Calculated properties

## Zr5TiN6 [#12]
PBE results
N(E) within ~0.4 eV of EF: 0.368 states/eV per atom

## ZrTi3Si8 [C222], +1% biaxial strain in the (001) plane
PBE results
N(E) within ~0.4 eV of EF: 0.368 states/eV per atom
strain energy Es: 3.137 meV per atom
⟨σ∥⟩ (tension positive): 3.368 GPa

## Fe6HfGe6 [#191], nonmagnetic calculation
r2SCAN+rVV10 results
remark: doubtful
N(E) within ~0.4 eV of EF: 1.292 states/eV per atom

## TlSbSeTe [#25]
r2SCAN+rVV10 results
N(E) within ~0.4 eV of EF: 0.456 states/eV per atom

## Pt2SSe3 [P2/m]
r2SCAN+rVV10 results
N(E) within ~0.4 eV of EF: 0.181 states/eV per atom

## MgZn [P63/mmc]
PBEsol results
N(E) within ~0.4 eV of EF: 0.320 states/eV per atom

## Mo3ReS8 [P-6m2]
PBE results
N(E) within ~0.4 eV of EF: 0.255 states/eV per atom

## PdPt2Ni9 [#123]
PBE results
N(E) within ~0.4 eV of EF: 1.510 states/eV per atom
spin polarization near the Fermi level: -60.10 %
max. atomic spin moment ms: 0.730 Bohr magnetons